DFT results

Task: estimate the r²SCAN+SOC result for MgSc2RuC (space group P4/mmm, tetragonal).
Answer: density of electronic states g(E) within roughly 0.4 eV on either side of the Fermi level 0.356 states/eV per atom

Task: estimate the DFT-HSE06 result for Hf2WSi2 (space group P4/mbm, tetragonal).
Answer: density of electronic states g(E) within roughly 0.4 eV on either side of the Fermi level 0.253 states/eV per atom, G_H 120.8 GPa, E_VRH 300.0 GPa, single-crystal elastic constant C11 331.1 GPa, single-crystal elastic constant C12 169.3 GPa and single-crystal elastic constant C13 118.1 GPa

Task: estimate the r²SCAN+D3(BJ) result for a neutral Ti-on-In antisite in Ti3In (space group Fm-3m) (32-atom cell) (remark: doubtful: the run may have ended in a false, metastable or unconverged electronic or spin state).
Answer: density of electronic states g(E) within roughly 0.4 eV on either side of the Fermi level 0.959 states/eV per atom, spin polarisation in the vicinity of the Fermi level -17.48 %, total magnetization of the cell 26.9 Bohr magnetons and largest atomic spin magnetic moment 1.659 Bohr magnetons

Q: What does DFT-HSE06 give for the Vac_{Ga}^{0} defect in SrPd2Ga3 (space group P6/mmm, hexagonal) (relative to the pure elements, supercell of 36 atoms) (remark: doubtful: it includes the strain energy of another functional's geometry)?
A: The energy of formation is 1.3 eV.